DFT results

| Formula | Symmetry | Case | Functional | Remark | Result |
|---|---|---|---|---|---|
| Sn8S4SeTe3 | C2/m | -1% uniaxial strain along [001] | r2SCAN | - | a-axis length 14.14 angstrom; b 4.292 angstrom; length of lattice vector c 14.71 angstrom; volumetric mass density 5.809 g/cc; average nearest-neighbor distance ⟨dNN⟩ 2.929 angstrom; shortest S–neighbor distance in the first coordination shell 2.855 angstrom |
| PtRh2Mg6 | P-3m1 | +1% biaxial strain in the (0001) plane | LDA | - | electronic DOS in a window of about ±0.2 eV centered on the Fermi energy 0.306 states/eV per atom |
| SnBr2I2 | C2/c | at 0.5 GPa | r2SCAN | - | calculated E_gap 2.34 eV |
| MgCd3Zr4Bi4 | Amm2 | - | r2SCAN-L | doubtful | electronic DOS in a window of about ±0.4 eV centered on the Fermi energy 0.487 states/eV per atom |